gas-phase ion-pair formation e⁻ + AlCl2(NEt2) → AlCl(NEt2)⁺ + Cl⁻ + e⁻ by B2GP-PLYP-D3(BJ)//ωB97X-D3(BJ) (remark: not checked against measurements) → thermochemical threshold energy at 0 K 8.01 eV
gas-phase reaction e + WO2(NH2)2 → NH2⁺ + WO2(NH2) + 2e by ωB97M-V//ωB97X-D3(BJ) (remark: not checked against measurements) → thermochemical threshold energy at 0 K 15.40 eV
electron-induced dipolar dissociation of gaseous SbHBr into Br⁻ and SbH⁺ by PBE0-D3(BJ)//ωB97X-D3(BJ) (remark: not checked against measurements) → thermochemical threshold energy at 0 K 8.14 eV
the gas-phase ion-pair formation e⁻ + VBr4 → VBr3⁺ + Br⁻ + e⁻ by CCSD(T)//ωB97X-D3(BJ) (remark: not checked against measurements; some of this molecule's thresholds have a large triples correction) → thermochemical threshold energy at 0 K 8.03 eV
the gas-phase ion-pair formation e⁻ + WOCl3 → WCl3⁺ + O⁻ + e⁻ by PBE0-D3(BJ)//ωB97X-D3(BJ) (remark: not checked against measurements; a ground state's spin is unsure) → thermochemical threshold energy at 0 K 13.69 eV
I⁻ production by DEA to gas-phase BHI2 with BHI as the neutral fragment by PBE0-D3(BJ)//ωB97X-D3(BJ) (remark: not checked against measurements) → thermochemical threshold energy at 0 K 0.57 eV
gas-phase dissociative electron attachment e⁻ + ZnH(hmds) → Zn(hmds) + H⁻, hmds: bis(trimethylsilyl)amido by ωB97M-V//ωB97X-D3(BJ) (remark: not checked against measurements) → thermochemical threshold energy at 0 K 2.76 eV
gas-phase dissociative electron attachment e⁻ + RhCp(PF3) → Rh(PF3) + Cp⁻ by ωB97M-V//ωB97X-D3(BJ) (remark: not checked against measurements; a ground state's spin is unsure) → thermochemical threshold energy at 0 K 1.00 eV
gas-phase dissociative electron attachment e⁻ + MgCl(SMe) → MgCl + SMe⁻ by r²SCAN-D4//ωB97X-D3(BJ) (remark: not checked against measurements) → thermochemical threshold energy at 0 K 1.32 eV
gas-phase dissociative electron attachment e⁻ + SiF2(OEt) → SiF(OEt)⁻ + F by r²SCAN-D4//ωB97X-D3(BJ) (remark: not checked against measurements) → thermochemical threshold energy at 0 K 4.58 eV
dissociative electron ionisation of an isolated CF3CF=CH2 molecule into F⁺, neutral CF3CCH2 and 2 outgoing electrons, parent molecule: 2,3,3,3-tetrafluoropropene by B2GP-PLYP-D3(BJ)//ωB97X-D3(BJ) (remark: this method's mean absolute error is over its lab check's limit) → thermochemical threshold energy at 0 K 22.58 eV
Br⁻ production by DEA to gas-phase GeCl3Br with GeCl3 as the neutral fragment by CCSD(T)//ωB97X-D3(BJ) (remark: not checked against measurements) → thermochemical threshold energy at 0 K -0.04 eV
the gas-phase dissociative electron attachment e⁻ + Ir(EtCp)2 → Ir(EtCp)⁻ + EtCp by B2GP-PLYP-D3(BJ)//ωB97X-D3(BJ) (remark: not checked against measurements) → thermochemical threshold energy at 0 K 3.85 eV
gas-phase ion-pair formation e⁻ + WOCl4(NHMe2) → WOCl4⁻ + HNMe2⁺ + e⁻ by ωB97M-V//ωB97X-D3(BJ) (remark: not checked against measurements) → thermochemical threshold energy at 0 K 5.43 eV
dissociative attachment process e + ReOF → O + ReF⁻ in the gas phase by B2GP-PLYP-D3(BJ)//ωB97X-D3(BJ) (remark: not checked against measurements) → thermochemical threshold energy at 0 K 5.66 eV
gas-phase dissociative electron attachment e⁻ + GeCpMe3 → GeMe3⁻ + Cp by PBE0-D3(BJ)//ωB97X-D3(BJ) (remark: not checked against measurements) → thermochemical threshold energy at 0 K 1.60 eV
gas-phase dissociative electron attachment e⁻ + SiF(OEt) → SiF⁻ + OEt by PBE0-D3(BJ)//ωB97X-D3(BJ) (remark: not checked against measurements; a structure keeps a stray imaginary mode) → thermochemical threshold energy at 0 K 3.76 eV
gas-phase dissociative electron attachment e⁻ + Mo(NtBu)2(NMe2) → Mo(NtBu)2⁻ + NMe2 by ωB97M-V//ωB97X-D3(BJ) (remark: not checked against measurements) → thermochemical threshold energy at 0 K 2.22 eV
Br⁻ production by DEA to gas-phase PtBr3 with PtBr2 as the neutral fragment by CCSD(T)//ωB97X-D3(BJ) (remark: not checked against measurements) → thermochemical threshold energy at 0 K -1.74 eV
the gas-phase ion-pair formation e⁻ + AlBrI2 → AlBrI⁺ + I⁻ + e⁻ by ωB97M-V//ωB97X-D3(BJ) (remark: not checked against measurements) → thermochemical threshold energy at 0 K 7.71 eV
gas-phase dissociative electron attachment e⁻ + SnEt3 → SnEt2 + C2H5⁻ by B2GP-PLYP-D3(BJ)//ωB97X-D3(BJ) (remark: not checked against measurements) → thermochemical threshold energy at 0 K 1.81 eV
the gas-phase dissociative electron attachment e⁻ + SiH(NH2)3 → SiH(NH2)2 + NH2⁻ by ωB97M-V//ωB97X-D3(BJ) (remark: not checked against measurements) → thermochemical threshold energy at 0 K 4.12 eV
the gas-phase dissociative ionization e⁻ + MoO2Cl2(OH2) → MoO2Cl(OH2)⁺ + Cl + 2 e⁻ by r²SCAN-D4//ωB97X-D3(BJ) (remark: not checked against measurements) → thermochemical threshold energy at 0 K 11.35 eV
the gas-phase dissociative electron attachment e⁻ + InCl2(OtBu) → InCl2 + OtBu⁻ by PBE0-D3(BJ)//ωB97X-D3(BJ) (remark: not checked against measurements) → thermochemical threshold energy at 0 K 1.18 eV